Computed values

* aniline adsorbed on bare amorphous InGaZnO4, molecularly adsorbed at 0.86 per nm²: ωB97M-V//r2SCAN+rVV10 (remark: not checked against measurements; one small patch, and a learned potential made the glass) adsorption energy, negative when adsorption is favourable -2.09 eV
* monoclinic β-Ga₂O₃ (C2/m) with 2.78% of the O atoms replaced by I (1.6×10²¹ cm⁻³), periodic array of neutral dopants, site beside 3 Ga (1 of them tetrahedral), at the undoped r2SCAN lattice, no spin-orbit coupling: TASK on r2SCAN geometries (remark: the same calculation in HSE06 missed its lab check; forms that distort the whole host were lower) absorption-edge blueshift of the pristine host in the rigid-band approximation (RBA) at equivalent electron doping 1.293 eV, optical mass m_opt of the unperturbed host bands filled to the same electron concentration 0.492 m_0, rigid-band unscreened plasma energy of the pristine host at equal electron density 2.11 eV
* reaction 7 Al(CH3CH(CH2)CH3)3(g) + TiCl4(g) → Al3Ti(s) + 4 Al(CH3CH(CH2)CH3)2Cl(g) + 13 CH3C(CH2)CH3(g) + 13/2 H2(g): ωB97M-V with measured sublimation enthalpies and rev-vdW-DF2's formation energy of the solid (remark: this method missed its lab check) ΔH_298K for the reaction 6.20 eV
* α-AlF3(01-12) at its fivefold site, vacancy left by removing a top Al atom (originally bonded to 5 F) and 3 F, 1.92 nm² cell: HSE06-D3(BJ)//r2SCAN+rVV10 (remark: not checked against measurements) change in energy once the other metal atoms can change sites -0.31 eV
* one Cr atom on free-standing monolayer h-BN with a single B vacancy, at 6% biaxial tension: HSE06+rVV10 on r2SCAN+rVV10 geometries (remark: not checked against measurements; leaving the opening costs more) activation energy for penetration of the sheet from the site where it lands 0.34 eV
* C₂H₅ on Ru(101̄1), slab cell with a surface area of 0.93 nm²: optB88-vdW//rev-vdW-DF2 (remark: at best metastable in rev-vdW-DF2; a forced packing, past saturation) adlayer formation energy per adsorbate at 10.8/nm², with gaseous CH₄ and H₂ as reference states 2.12 eV
* gas-phase electron-impact dissociative ionization Ru(CO)₂(PH₃) + e⁻ → PH₃⁺ + Ru(CO)₂ + 2e⁻: ωB97M-V//ωB97X-D3(BJ) (remark: not checked against measurements) thermochemical threshold at 0 K 11.19 eV
* non-crystalline In–Ga–Zn oxide with [In]:[Ga]:[Zn] = 3:1:2, In atom (bonded to 5 O; 2.77 Å from the defect) at interstitial H (charge +1; as a hydroxyl; nearest metals Ga at 2.7 Å, In at 2.8 Å, In at 2.8 Å, In at 2.8 Å and Zn at 2.9 Å): DFT (r2SCAN) (remark: not checked against measurements; a learned potential made the glass; includes a lasting rearrangement of the glass; without the cell's charged background, about 0.2 eV higher per unit of positive charge; with the core hole its sign may differ) initial-state In 1s core-level binding energy shift relative to the In average in the defect-free film 0.45 eV, change in the atom's initial-state In 1s binding energy on introducing the defect 0.20 eV